Calculated properties

Ge (space group Fd-3m) (in uniaxial strain normal to (110), lateral lattice held) was studied in r²SCAN, where its spacing of the Ge-Ge neighbours stretched most by the load at 0% strain in tension equals 2.460 Å, its spacing of the Ge-Ge neighbours stretched most by the load at 1.2% strain in tension equals 2.475 Å, its spacing of the Ge-Ge neighbours stretched most by the load at 3% strain in tension equals 2.498 Å, its spacing of the Ge-Ge neighbours stretched most by the load at 6% strain in tension equals 2.539 Å, its spacing of the Ge-Ge neighbours stretched most by the load at 9% strain in tension equals 2.580 Å and its spacing of the Ge-Ge neighbours stretched most by the load at 12% strain in tension equals 2.625 Å.